First-principles data

According to Boltzmann transport at a constant relaxation time (r²SCAN's bands fitted to HSE06's, with spin-orbit coupling), cubic CoPTe [P2_13, cubic] (temperature: 600, bands: hse06, doping: 21) has a CRTA Seebeck coefficient α at an n-type doping level of 10²¹ cm⁻³ and 600 K of -166 μV/K, an inertial (conductivity) effective mass at 10²¹ electrons/cm³ and 600 K of 1.52 m_0, a Nv*K* (n-type, n = 10²¹ cm⁻³, T = 600 K) of 3.6, a doping-optimized n-type power factor at 600 K for a 10 fs scattering time of 51.1 μW/(cm K²), a maximum n-type power factor along the best axis at 600 K (τ = 10 fs) of 51.1 μW/(cm K²) and a ratio of the maximum n-type power factor along the best axis to the worst-axis power factor at the same carrier concentration and 600 K of 1.0.
At the Boltzmann transport at a constant relaxation time (r²SCAN's bands fitted to HSE06's, with spin-orbit coupling) level, TiS3 [P21/m] (temperature: 600, bands: hse06, doping: 21) shows a CRTA Seebeck coefficient α at an n-type doping level of 10²¹ cm⁻³ and 600 K of -71 μV/K, an inertial (conductivity) effective mass at 10²¹ electrons/cm³ and 600 K of 1.11 m_0, a Nv*K* (n-type, n = 10²¹ cm⁻³, T = 600 K) of 1.1, a doping-optimized n-type power factor at 600 K for a 10 fs scattering time of 15.6 μW/(cm K²), a maximum n-type power factor along the best axis at 600 K (τ = 10 fs) of 40.5 μW/(cm K²) and a ratio of the maximum n-type power factor along the best axis to the worst-axis power factor at the same carrier concentration and 600 K of 44.7.
At the Boltzmann transport at a constant relaxation time (r²SCAN's bands fitted to HSE06's, with spin-orbit coupling) level, rhombohedral Co2Ge3Te3 [R-3, rhombohedral] (temperature: 600, bands: hse06, doping: 21) shows a CRTA Seebeck coefficient α at an n-type doping level of 10²¹ cm⁻³ and 600 K of -162 μV/K, an inertial (conductivity) effective mass at 10²¹ electrons/cm³ and 600 K of 1.15 m_0, a Nv*K* (n-type, n = 10²¹ cm⁻³, T = 600 K) of 5.1, a doping-optimized n-type power factor at 600 K for a 10 fs scattering time of 64.7 μW/(cm K²), a maximum n-type power factor along the best axis at 600 K (τ = 10 fs) of 66.1 μW/(cm K²) and a ratio of the maximum n-type power factor along the best axis to the worst-axis power factor at the same carrier concentration and 600 K of 1.1.
According to Boltzmann transport at a constant relaxation time (r²SCAN's bands fitted to HSE06's, with spin-orbit coupling), cubic Ca2ReAgH6 [Fm-3m, cubic] (temperature: 600, bands: hse06, doping: 21) has a CRTA Seebeck coefficient α at an n-type doping level of 10²¹ cm⁻³ and 600 K of -88 μV/K, an inertial (conductivity) effective mass at 10²¹ electrons/cm³ and 600 K of 0.81 m_0, a Nv*K* (n-type, n = 10²¹ cm⁻³, T = 600 K) of 2.7, a doping-optimized n-type power factor at 600 K for a 10 fs scattering time of 29.8 μW/(cm K²), a maximum n-type power factor along the best axis at 600 K (τ = 10 fs) of 29.8 μW/(cm K²) and a ratio of the maximum n-type power factor along the best axis to the worst-axis power factor at the same carrier concentration and 600 K of 1.0.
According to Boltzmann transport at a constant relaxation time (r²SCAN's bands fitted to HSE06's, with spin-orbit coupling), rhombohedral TiO2 [R-3, rhombohedral] (temperature: 600, bands: hse06, doping: 21) has a CRTA Seebeck coefficient α at an n-type doping level of 10²¹ cm⁻³ and 600 K of -119 μV/K, an inertial (conductivity) effective mass at 10²¹ electrons/cm³ and 600 K of 2.97 m_0, a Nv*K* (n-type, n = 10²¹ cm⁻³, T = 600 K) of 0.6, a doping-optimized n-type power factor at 600 K for a 10 fs scattering time of 15.0 μW/(cm K²), a maximum n-type power factor along the best axis at 600 K (τ = 10 fs) of 26.3 μW/(cm K²) and a ratio of the maximum n-type power factor along the best axis to the worst-axis power factor at the same carrier concentration and 600 K of 2.8.
At the Boltzmann transport at a constant relaxation time (r²SCAN's bands fitted to HSE06's, with spin-orbit coupling) level, Zr2FeNiSb2 [I-42d] (temperature: 600, bands: hse06, doping: 21) shows a CRTA Seebeck coefficient α at an n-type doping level of 10²¹ cm⁻³ and 600 K of -78 μV/K, an inertial (conductivity) effective mass at 10²¹ electrons/cm³ and 600 K of 1.04 m_0, a Nv*K* (n-type, n = 10²¹ cm⁻³, T = 600 K) of 1.5, a doping-optimized n-type power factor at 600 K for a 10 fs scattering time of 18.9 μW/(cm K²), a maximum n-type power factor along the best axis at 600 K (τ = 10 fs) of 23.2 μW/(cm K²) and a ratio of the maximum n-type power factor along the best axis to the worst-axis power factor at the same carrier concentration and 600 K of 2.3.
According to Boltzmann transport at a constant relaxation time (r²SCAN's bands fitted to HSE06's, with spin-orbit coupling), cubic ZnO2 [Pa-3, cubic] (temperature: 600, bands: hse06, doping: 21) has a CRTA Seebeck coefficient α at an n-type doping level of 10²¹ cm⁻³ and 600 K of -207 μV/K, an inertial (conductivity) effective mass at 10²¹ electrons/cm³ and 600 K of 1.93 m_0, a Nv*K* (n-type, n = 10²¹ cm⁻³, T = 600 K) of 4.3, a doping-optimized n-type power factor at 600 K for a 10 fs scattering time of 62.5 μW/(cm K²), a maximum n-type power factor along the best axis at 600 K (τ = 10 fs) of 62.5 μW/(cm K²) and a ratio of the maximum n-type power factor along the best axis to the worst-axis power factor at the same carrier concentration and 600 K of 1.0.
At the Boltzmann transport at a constant relaxation time (r²SCAN's bands fitted to HSE06's, with spin-orbit coupling) level, CuScOSe [P4/nmm] (temperature: 600, bands: hse06, doping: 21) shows a CRTA Seebeck coefficient α at an n-type doping level of 10²¹ cm⁻³ and 600 K of -162 μV/K, an inertial (conductivity) effective mass at 10²¹ electrons/cm³ and 600 K of 1.31 m_0, a Nv*K* (n-type, n = 10²¹ cm⁻³, T = 600 K) of 4.2, a doping-optimized n-type power factor at 600 K for a 10 fs scattering time of 56.4 μW/(cm K²), a maximum n-type power factor along the best axis at 600 K (τ = 10 fs) of 70.9 μW/(cm K²) and a ratio of the maximum n-type power factor along the best axis to the worst-axis power factor at the same carrier concentration and 600 K of 1.5.
According to Boltzmann transport at a constant relaxation time (r²SCAN's bands fitted to HSE06's, with spin-orbit coupling), rhombohedral ordered Sr0.5Ca0.5O [R-3m, rhombohedral] (temperature: 600, bands: hse06, doping: 21) has a CRTA Seebeck coefficient α at an n-type doping level of 10²¹ cm⁻³ and 600 K of -72 μV/K, an inertial (conductivity) effective mass at 10²¹ electrons/cm³ and 600 K of 0.56 m_0, a Nv*K* (n-type, n = 10²¹ cm⁻³, T = 600 K) of 3.3, a doping-optimized n-type power factor at 600 K for a 10 fs scattering time of 30.3 μW/(cm K²), a maximum n-type power factor along the best axis at 600 K (τ = 10 fs) of 30.9 μW/(cm K²) and a ratio of the maximum n-type power factor along the best axis to the worst-axis power factor at the same carrier concentration and 600 K of 1.1.
According to Boltzmann transport at a constant relaxation time (r²SCAN's bands fitted to HSE06's, with spin-orbit coupling), PtGeTe [P213] has a CRTA Seebeck coefficient α at an n-type doping level of 10²¹ cm⁻³ and 600 K of -113 μV/K, a conductivity mass for p-type doping of 10²¹ cm⁻³ at 600 K of 0.35 m_0, a thermoelectric power for 10²¹ holes/cm³ at 600 K assuming a constant relaxation time of 88 μV/K, a ratio of the maximum n-type power factor along the best axis to the worst-axis power factor at the same carrier concentration and 600 K of 1.0, a thermoelectric power factor (PF) anisotropy ratio, best/worst axis, with hole doping optimised for the best axis (T = 600 K) of 1.0 and a Nv*K* (n-type, n = 10²¹ cm⁻³, T = 600 K) of 4.8.
At the Boltzmann transport at a constant relaxation time (r²SCAN's bands fitted to HSE06's, with spin-orbit coupling) level, rhombohedral BaCeAs2 [R-3m, rhombohedral] (temperature: 600, bands: hse06, doping: 21) shows a CRTA Seebeck coefficient α at an n-type doping level of 10²¹ cm⁻³ and 600 K of -214 μV/K, an inertial (conductivity) effective mass at 10²¹ electrons/cm³ and 600 K of 5.30 m_0, a Nv*K* (n-type, n = 10²¹ cm⁻³, T = 600 K) of 1.0, a doping-optimized n-type power factor at 600 K for a 10 fs scattering time of 24.4 μW/(cm K²), a maximum n-type power factor along the best axis at 600 K (τ = 10 fs) of 33.4 μW/(cm K²) and a ratio of the maximum n-type power factor along the best axis to the worst-axis power factor at the same carrier concentration and 600 K of 5.1.
At the Boltzmann transport at a constant relaxation time (r²SCAN's bands fitted to HSE06's, with spin-orbit coupling) level, tetragonal Tl9BiTe6 [I4/m, tetragonal] (temperature: 600, bands: hse06, doping: 21) shows a CRTA Seebeck coefficient α at an n-type doping level of 10²¹ cm⁻³ and 600 K of -59 μV/K, an inertial (conductivity) effective mass at 10²¹ electrons/cm³ and 600 K of 0.62 m_0, a Nv*K* (n-type, n = 10²¹ cm⁻³, T = 600 K) of 2.1, a doping-optimized n-type power factor at 600 K for a 10 fs scattering time of 22.7 μW/(cm K²), a maximum n-type power factor along the best axis at 600 K (τ = 10 fs) of 26.8 μW/(cm K²) and a ratio of the maximum n-type power factor along the best axis to the worst-axis power factor at the same carrier concentration and 600 K of 1.3.
At the Boltzmann transport at a constant relaxation time (r²SCAN's bands fitted to HSE06's, with spin-orbit coupling) level, GeSi2 [R-3] (temperature: 600, bands: hse06, doping: 21) shows a CRTA Seebeck coefficient α at an n-type doping level of 10²¹ cm⁻³ and 600 K of -105 μV/K, an inertial (conductivity) effective mass at 10²¹ electrons/cm³ and 600 K of 0.62 m_0, a Nv*K* (n-type, n = 10²¹ cm⁻³, T = 600 K) of 5.4, a doping-optimized n-type power factor at 600 K for a 10 fs scattering time of 52.2 μW/(cm K²), a maximum n-type power factor along the best axis at 600 K (τ = 10 fs) of 62.6 μW/(cm K²) and a ratio of the maximum n-type power factor along the best axis to the worst-axis power factor at the same carrier concentration and 600 K of 2.0.
At the Boltzmann transport at a constant relaxation time (r²SCAN's bands fitted to HSE06's, with spin-orbit coupling) level, KHf2SbSe6 [P-31m] (temperature: 600, bands: hse06, doping: 21) shows a CRTA Seebeck coefficient α at an n-type doping level of 10²¹ cm⁻³ and 600 K of -174 μV/K, an inertial (conductivity) effective mass at 10²¹ electrons/cm³ and 600 K of 3.01 m_0, a Nv*K* (n-type, n = 10²¹ cm⁻³, T = 600 K) of 1.4, a doping-optimized n-type power factor at 600 K for a 10 fs scattering time of 28.3 μW/(cm K²), a maximum n-type power factor along the best axis at 600 K (τ = 10 fs) of 41.9 μW/(cm K²) and a ratio of the maximum n-type power factor along the best axis to the worst-axis power factor at the same carrier concentration and 600 K of 24.6.
At the Boltzmann transport at a constant relaxation time (r²SCAN's bands fitted to HSE06's, with spin-orbit coupling) level, rhombohedral PtI2 [R-3, rhombohedral] (temperature: 600, bands: hse06, doping: 21) shows a CRTA Seebeck coefficient α at an n-type doping level of 10²¹ cm⁻³ and 600 K of -83 μV/K, an inertial (conductivity) effective mass at 10²¹ electrons/cm³ and 600 K of 1.72 m_0, a Nv*K* (n-type, n = 10²¹ cm⁻³, T = 600 K) of 0.8, a doping-optimized n-type power factor at 600 K for a 10 fs scattering time of 13.6 μW/(cm K²), a maximum n-type power factor along the best axis at 600 K (τ = 10 fs) of 22.3 μW/(cm K²) and a ratio of the maximum n-type power factor along the best axis to the worst-axis power factor at the same carrier concentration and 600 K of 2.4.
At the Boltzmann transport at a constant relaxation time (r²SCAN's bands fitted to HSE06's, with spin-orbit coupling) level, rhombohedral CsLaTe2 [R-3m, rhombohedral] (temperature: 600, bands: hse06, doping: 21) shows a CRTA Seebeck coefficient α at an n-type doping level of 10²¹ cm⁻³ and 600 K of -74 μV/K, an inertial (conductivity) effective mass at 10²¹ electrons/cm³ and 600 K of 0.63 m_0, a Nv*K* (n-type, n = 10²¹ cm⁻³, T = 600 K) of 2.8, a doping-optimized n-type power factor at 600 K for a 10 fs scattering time of 31.6 μW/(cm K²), a maximum n-type power factor along the best axis at 600 K (τ = 10 fs) of 37.9 μW/(cm K²) and a ratio of the maximum n-type power factor along the best axis to the worst-axis power factor at the same carrier concentration and 600 K of 2.1.
According to Boltzmann transport at a constant relaxation time (r²SCAN's bands fitted to HSE06's, with spin-orbit coupling), 2H-SrNiO3 (temperature: 600, bands: hse06, doping: 21) has a CRTA Seebeck coefficient α at an n-type doping level of 10²¹ cm⁻³ and 600 K of -191 μV/K, an inertial (conductivity) effective mass at 10²¹ electrons/cm³ and 600 K of 2.18 m_0, a Nv*K* (n-type, n = 10²¹ cm⁻³, T = 600 K) of 2.9, a doping-optimized n-type power factor at 600 K for a 10 fs scattering time of 46.9 μW/(cm K²), a maximum n-type power factor along the best axis at 600 K (τ = 10 fs) of 75.9 μW/(cm K²) and a ratio of the maximum n-type power factor along the best axis to the worst-axis power factor at the same carrier concentration and 600 K of 2.3.
According to Boltzmann transport at a constant relaxation time (r²SCAN's bands fitted to HSE06's, with spin-orbit coupling), orthorhombic RhGeTe [Pbca, orthorhombic] (temperature: 600, bands: hse06, doping: 21) has a CRTA Seebeck coefficient α at an n-type doping level of 10²¹ cm⁻³ and 600 K of -69 μV/K, an inertial (conductivity) effective mass at 10²¹ electrons/cm³ and 600 K of 0.88 m_0, a Nv*K* (n-type, n = 10²¹ cm⁻³, T = 600 K) of 1.6, a doping-optimized n-type power factor at 600 K for a 10 fs scattering time of 9.4 μW/(cm K²), a maximum n-type power factor along the best axis at 600 K (τ = 10 fs) of 17.2 μW/(cm K²) and a ratio of the maximum n-type power factor along the best axis to the worst-axis power factor at the same carrier concentration and 600 K of 1.3.